Simulation summary

[r2SCAN ΔSCF on r2SCAN+rVV10 geometries] bare (10-10) face of AlN, C atom (in C4F3; bonded to F and 2 C) of reacted hexafluorobutadiene (split into 3 × F (on Al) and C4F3 (on Al and N)), adsorbate coverage of 1.08 per nm² (remark: not checked against measurements; other products may be lower): core-level C 1s binding-energy shift (relative to C bonded to 2 C and F in gaseous C4F6) = -2.95 eV, initial-state part of the C 1s shift (relative to C bonded to 2 C and F in gaseous C4F6) = -1.08 eV, final-state (screening) part of the C 1s shift (relative to C bonded to 2 C and F in gaseous C4F6) = -1.87 eV
[PBEsol ΔSCF on HSE06 geometries] nitrided SiO2 on the polar faces of 4H-SiC, C atom (bonded to 1 O at 1.43 Å and 3 Si at 1.90 to 1.95 Å; 3.0 Å from the defect's centre; 0.8 Å into the 4H-SiC from the interface at the C face (000-1) of 4H-SiC) at interstitial H (charge +1; at the interface at the C face (000-1) of 4H-SiC) in a stack (remark: atoms' shifts narrowly missed their lab check; one small model of the interface): core-level C 1s binding-energy shift (relative to the same atom without the defect) = 0.48 eV, initial-state part of the C 1s shift (relative to the same atom without the defect) = 0.51 eV, final-state (screening) part of the C 1s shift (relative to the same atom without the defect) = -0.03 eV
[r2SCAN ΔSCF on r2SCAN+rVV10 geometries] α-cristobalite SiO2(101) with 4.9 single silanols per nm², C atom (in C6H19N3Sb; bonded to 3 H and N; C-N 1.45 Å; one of 4 alike) of reacted Sb(NMe2)3 (turned into C6H19N3Sb (with H from the slab, on O)), coverage 0.61 per nm² (remark: not checked against measurements; other products may be lower; less sure, as electrons probably drifted into a level that the hole pulls down): core-level C 1s binding-energy shift (relative to C bonded to 3 H and N in gaseous Sb(NMe2)3) = 0.38 eV
[PBEsol ΔSCF on r2SCAN+rVV10 geometries] clean monoclinic HfO2(001) slab, C atom (in C3H9Si; bonded to 3 H and Si; C-Si 1.88 Å) of reacted SiHMe3 (split into C3H9Si (on Hf and O) and H (on Hf)), adsorbate coverage of 0.95 per nm² (remark: not checked against measurements; the surface is metastable, as it has a lower form; other products may be lower): core-level C 1s binding-energy shift (relative to C bonded to 3 H and Si in gaseous SiHMe3) = -0.05 eV
[r2SCAN ΔSCF on r2SCAN+rVV10 geometries] bare amorphous Al2O3, C atom (in CF; bonded to F, and to O and Al of the surface) of reacted CF2 (split into CF (on Al and O) and F (on Al)), coverage 0.90 per nm² (remark: not checked against measurements; one small patch, and a learned potential made the glass; other products may be lower; less sure, as electrons probably drifted into a level that the hole pulls down): core-level C 1s binding-energy shift (relative to C bonded to 2 F in gaseous CF2) = -3.04 eV, final-state (screening) part of the C 1s shift (relative to C bonded to 2 F in gaseous CF2) = -2.54 eV
[r2SCAN ΔSCF on r2SCAN+rVV10 geometries] bare (110) face of GaAs, C atom (bonded to H and 2 C, and to Ga of the surface) of intact adsorbed Pt(MeCp)Me3, adsorbate coverage of 0.74 per nm² (remark: not checked against measurements; partly dissociated, with a bond stretched by over 18%): core-level C 1s binding-energy shift (relative to C bonded to H, 2 C and Pt in gaseous Pt(MeCp)Me3, 1.41, 1.43 and 2.33 Å from its heavy neighbours) = -1.25 eV, initial-state part of the C 1s shift (relative to C bonded to H, 2 C and Pt in gaseous Pt(MeCp)Me3, 1.41, 1.43 and 2.33 Å from its heavy neighbours) = 0.33 eV, final-state (screening) part of the C 1s shift (relative to C bonded to H, 2 C and Pt in gaseous Pt(MeCp)Me3, 1.41, 1.43 and 2.33 Å from its heavy neighbours) = -1.58 eV
[HSE06 ΔSCF on r2SCAN+rVV10 geometries] β-Si3N4(0001) with 6.0 NH2 and 6.0 NH per nm², C atom (in C5H13O2Si; bonded to 3 H and O; 3.2 Å above the adsorbate-free surface's top heavy atom) of the adsorbed product of the step N-H* + Si(nPr)(OMe)3 → N-Si(nPr)(OMe)2* + MeOH, coverage 0.67 per nm² (remark: not checked against measurements; the product may have lower forms): core-level C 1s binding-energy shift (relative to C bonded to 3 H and O in gaseous Si(nPr)(OMe)3, a mean over 3 such atoms) = -0.98 eV
[r2SCAN ΔSCF on r2SCAN+rVV10 geometries] bare NiSi(010), in the setting Pnma, whose b is the shortest axis, C atom (bonded to H, 2 C and Co, and to Si of the surface) of intact adsorbed CoCp(CO)2, coverage 0.89 per nm² (remark: not checked against measurements; the thin slab distorts; the surface is metastable, as it has a lower form; partly dissociated, with a bond stretched by over 18%): core-level C 1s binding-energy shift (relative to C bonded to H, 2 C and Co in gaseous CoCp(CO)2, after adding the adsorbate-free surface's work function) = -2.26 eV, initial-state part of the C 1s shift (relative to C bonded to H, 2 C and Co in gaseous CoCp(CO)2, after adding the adsorbate-free surface's work function) = 0.48 eV, final-state (screening) part of the C 1s shift (relative to C bonded to H, 2 C and Co in gaseous CoCp(CO)2, after adding the adsorbate-free surface's work function) = -2.74 eV
[RPBE ΔSCF on r2SCAN+rVV10 geometries] pristine Cu(111), C atom (bonded to 2 H and 2 C; one of 2 alike) of intact adsorbed (di-sec-butylamino)silane, adsorbate coverage of 1.14 per nm² (remark: not checked against measurements): core-level C 1s binding-energy shift (relative to C bonded to 2 H and 2 C in gaseous SiH3(NsBu2), after adding the adsorbate-free surface's work function) = -0.97 eV
[HSE06 ΔSCF on r2SCAN+rVV10 geometries] H–Si(100)(2×1) with one Si–H bond per dimer atom, C atom (in C7H10Ru; bonded to H, 2 C and Ru; one of 4 alike) of the adsorbed product of the step Si-H* + Ru(EtCp)(dmpd) → Si-Ru(EtCp)* + Hdmpd (dmpd = 2,4-dimethylpentadienyl), adsorbate coverage of 0.85 per nm² (remark: not checked against measurements; the product may have lower forms): core-level C 1s binding-energy shift (relative to C bonded to H, 2 C and Ru in gaseous Ru(EtCp)(dmpd), C-C 1.43 Å, C-Ru 2.22 Å) = -0.05 eV
[r2SCAN ΔSCF on r2SCAN+rVV10 geometries] pristine Mo(110), C atom (in C8H20N2Si; bonded to 2 H, N and C; C-N 1.49 Å, C-C 1.52 Å) of reacted SiH2(NEt2)2 (split into C8H21N2Si (on Mo) and H (on Mo)), adsorbate coverage of 0.65 per nm² (remark: not checked against measurements; other products may be lower): core-level C 1s binding-energy shift (relative to C bonded to 2 H, N and C in gaseous SiH2(NEt2)2, after adding the adsorbate-free surface's work function) = -0.62 eV, initial-state part of the C 1s shift (relative to C bonded to 2 H, N and C in gaseous SiH2(NEt2)2, after adding the adsorbate-free surface's work function) = 1.50 eV, final-state (screening) part of the C 1s shift (relative to C bonded to 2 H, N and C in gaseous SiH2(NEt2)2, after adding the adsorbate-free surface's work function) = -2.12 eV
[RPBE ΔSCF on r2SCAN+rVV10 geometries] H-covered Ru(0001) (θ = 1 ML, fcc sites), C atom (in C8H21HfO4; bonded to 3 H and C; C-C 1.52 Å; one of 3 alike) of reacted Hf(OEt)4 (turned into C8H21HfO4 (with H from the slab, on Ru)), adsorbate coverage of 0.63 per nm² (remark: not checked against measurements; other products may be lower): core-level C 1s binding-energy shift (relative to C bonded to 3 H and C in gaseous Hf(OEt)4, after adding the adsorbate-free surface's work function) = -0.86 eV
[r2SCAN ΔSCF on r2SCAN+rVV10 geometries] pristine Pd(111), C atom (bonded to 3 H and N; one of 6 alike) of intact adsorbed HfCp(NMe2)3, adsorbate coverage of 0.95 per nm² (remark: not checked against measurements): core-level C 1s binding-energy shift (relative to C bonded to 3 H and N in gaseous HfCp(NMe2)3, after adding the adsorbate-free surface's work function) = -0.12 eV, initial-state part of the C 1s shift (relative to C bonded to 3 H and N in gaseous HfCp(NMe2)3, after adding the adsorbate-free surface's work function) = 2.19 eV, final-state (screening) part of the C 1s shift (relative to C bonded to 3 H and N in gaseous HfCp(NMe2)3, after adding the adsorbate-free surface's work function) = -2.31 eV
[PBEsol ΔSCF on r2SCAN+rVV10 geometries] bare (110) face of RuAl, C atom (in C8H12Pt; bonded to H and 2 C, and to Ru of the surface; C-C 1.46 to 1.47 Å, C-surface Ru 2.33 Å) of reacted Pt(MeCp)Me3 (split into C8H12Pt (on Al and Ru), CH3 (on Al and Ru) and H (on Ru)), adsorbate coverage of 1.00 per nm² (remark: not checked against measurements; other products may be lower): core-level C 1s binding-energy shift (relative to C bonded to H, 2 C and Pt in gaseous Pt(MeCp)Me3, a mean over 2 such atoms, after adding the adsorbate-free surface's work function) = -1.70 eV
[r2SCAN ΔSCF on r2SCAN+rVV10 geometries] Ge(100)-(2×1) with one OH and one H coadsorbed on each dimer in a non-alternating arrangement along the row, C atom (in C5H2F6O2; bonded to 2 C and O) of reacted hexafluoroacetylacetone (enol) (turned into C5H3F6O3 (with OH from the slab, on Ge)), adsorbate coverage of 0.78 per nm² (remark: not checked against measurements; other products may be lower; less sure, as electrons probably drifted into a level that the hole pulls down): core-level C 1s binding-energy shift (relative to C bonded to O and 2 C in gaseous Hhfac, 1.31, 1.36 and 1.52 Å from its heavy neighbours) = -2.57 eV, final-state (screening) part of the C 1s shift (relative to C bonded to O and 2 C in gaseous Hhfac, 1.31, 1.36 and 1.52 Å from its heavy neighbours) = -1.27 eV
[r2SCAN ΔSCF on r2SCAN+rVV10 geometries] hydroxylated (0001) surface of hexagonal La2O3 with 10.0 OH groups per nm², C atom (in C2H3O2; bonded to 3 H and C) of the adsorbed product of the step OH* + AcOH → OAc* + H2O, adsorbate coverage of 0.83 per nm² (remark: not checked against measurements; one of several forms of this termination; the surface is metastable, as it has a lower form; the product may have lower forms; a little less sure, as it converged slowly): core-level C 1s binding-energy shift (relative to C bonded to 3 H and C in gaseous AcOH) = -1.82 eV, final-state (screening) part of the C 1s shift (relative to C bonded to 3 H and C in gaseous AcOH) = -1.22 eV
[r2SCAN ΔSCF on r2SCAN+rVV10 geometries] hydroxylated wurtzite ZnO(0001), with 5.6 bridging OH per nm², C atom (in C2H7GaNO; bonded to 3 H and N; one of 2 alike) of the adsorbed product of the step O-Ga(NMe2)2* + H2O → O-Ga(NMe2)(OH)* + HNMe2 (earlier: Ga(NMe2)3 monomer binds at O-H and loses NMe2 as HNMe2), coverage 0.92 per nm² (remark: not checked against measurements; the slab has an unscreened polarization field; the product may have lower forms): core-level C 1s binding-energy shift (relative to C bonded to 3 H and N in gaseous Ga(NMe2)3) = -2.21 eV, initial-state part of the C 1s shift (relative to C bonded to 3 H and N in gaseous Ga(NMe2)3) = -0.93 eV, final-state (screening) part of the C 1s shift (relative to C bonded to 3 H and N in gaseous Ga(NMe2)3) = -1.28 eV
[r2SCAN ΔSCF on r2SCAN+rVV10 geometries] pristine Ir(111), C atom (bonded to 3 H and C) of intact adsorbed (1,3-cyclohexadiene)(methylcyclopentadienyl)iridium, adsorbate coverage of 0.98 per nm² (remark: not checked against measurements; partly dissociated, with a bond stretched by over 18%): core-level C 1s binding-energy shift (relative to C bonded to 3 H and C in gaseous Ir(MeCp)(chd), after adding the adsorbate-free surface's work function) = -0.81 eV, initial-state part of the C 1s shift (relative to C bonded to 3 H and C in gaseous Ir(MeCp)(chd), after adding the adsorbate-free surface's work function) = 1.29 eV
[HSE06 ΔSCF on r2SCAN+rVV10 geometries] Si0.5Ge0.5(100), with OH on each dimer's Si and H on its Ge, on alternate sides of the row, C atom (in C2H4; bonded to 2 H and C, and to Si of the surface) of reacted C2H4 (inserted into a surface Ge-Si bond), coverage 0.82 per nm² (remark: not checked against measurements; one random arrangement of the alloy; other products may be lower): core-level C 1s binding-energy shift (relative to C bonded to 2 H and C in gaseous C2H4) = -2.38 eV
[HSE06 ΔSCF on r2SCAN+rVV10 geometries] bare (10-10) face of GaN, C atom (bonded to H and 2 C, and to Ga of the surface; one of 2 alike) of intact adsorbed MgCp2, adsorbate coverage of 1.01 per nm² (remark: not checked against measurements; partly dissociated, with a bond stretched by over 18%): core-level C 1s binding-energy shift (relative to C bonded to H, 2 C and Mg in gaseous MgCp2) = -0.68 eV
[PBEsol ΔSCF on r2SCAN+rVV10 geometries] bare (100) face of MgO, C atom (bonded to 3 H and N; one of 2 alike) of intact adsorbed SiH3(NMe2), adsorbate coverage of 0.71 per nm² (remark: not checked against measurements): core-level C 1s binding-energy shift (relative to C bonded to 3 H and N in gaseous SiH3(NMe2)) = -1.54 eV
[HSE06 ΔSCF on r2SCAN+rVV10 geometries] monoclinic ZrO2(-111) hydroxylated to 4.5 bridged OH groups/nm², C atom (bonded to 3 H and N; the lower in binding energy of 2 such) of intact adsorbed 1,3-dimethylimidazol-2-ylidene, adsorbate coverage of 0.75 per nm² (remark: not checked against measurements; a bond of the surface opens): core-level C 1s binding-energy shift (relative to C bonded to 3 H and N in gaseous IMe) = -0.83 eV
[CCSD(T) with a fixed core hole on r2SCAN+rVV10 geometries] gaseous carbon dioxide (CO2), C atom (bonded to 2 O), single molecule in vacuum: core-level C 1s binding-energy shift (relative to C bonded to 4 H in gaseous CH4) = 6.86 eV
[PBEsol ΔSCF on r2SCAN+rVV10 geometries] hydroxylated β-Ga2O3(010), with 5.8 terminal OH and 5.8 bridging OH per nm², C atom (in C11H25HfN3; bonded to H, 2 C and Hf; one of 5 alike) of reacted HfCp(NMe2)3 (turned into C11H25HfN3 (with H2 from the slab, on O)), coverage 0.73 per nm² (remark: not checked against measurements; other products may be lower): core-level C 1s binding-energy shift (relative to C bonded to H, 2 C and Hf in gaseous HfCp(NMe2)3) = -0.01 eV